Computed values

SnPb₂I₆ (space group No. 156) (+1.5% (0001) biaxial strain) was studied in PBE0@PBE, where its theoretical Eg equals 3.27 eV. Within HSE06@PBE, GeSiC₂ (space group No. 156) is found to have a theoretical Eg of 2.20 eV. Within HSEsol, an ultrathin sheet of SnO (tin(II) oxide) (uniaxial ε = +1.2% along the shortest lattice translation) is found to have a theoretical Eg of 3.88 eV. In2GaAs3 (space group Imm2) (+4.5% shear strain between [001] and [100]) was studied in HSEsol (remark: doubtful: the gap is so narrow that the bands may be crossed or inverted), where its theoretical Eg equals 0.02 eV. MoWTe₄ (space group No. 164) was studied in LDA (VWN), where its theoretical Eg equals 0.71 eV. As measured, unstrained CuCl (F-43m) has a band gap of 3.4 eV (0 K). Within PBE, wurtzite copper monochloride (space group No. 186) (+1.5% (0001) biaxial strain) is found to have a theoretical Eg of 0.52 eV. Within optB88-vdW, SbI3Cl8 (space group P-1) (+1% uniaxial strain along [100]) is found to have a theoretical Eg of 0.87 eV. AlGaB₂N₄ (space group No. 8) (-1% (100) biaxial strain) was studied in r2SCAN, where its theoretical Eg equals 4.51 eV.